DFT results

CaSi2O5 in P-1; an estimate of Eu²⁺'s light (r2SCAN+U ΔSCF and a learned potential's force constants, scaled to measurement); estimated energy of Eu²⁺'s 5d-4f emission 2.60 eV